compound  case  functional  remark  passivation reaction energy (negative if exothermic) exchanging atoms with α-rhombohedral B and Si (Fermi level at mid-gap of Si) [eV]
Si dangling bond (backed by two O and one Si) with B in place of the Si near the interface of SiO2 on Si(111)  1.4 Å from interface 1 on the amorphous SiO2 side  HISS  one site in one model; not checked against measurements  -0.55